GLLB-SC predicts that CB4Cl6O in R3m (+4.5% shear strain between [11-20] and [0001]) (remark: doubtful) has a hole mass (harmonic mean over directions) of 5.156 m_e. LDA (VWN) predicts that YOH in F-43m (on the lattice of LaOH) has a hole mass (harmonic mean over directions) of 1.785 m_e.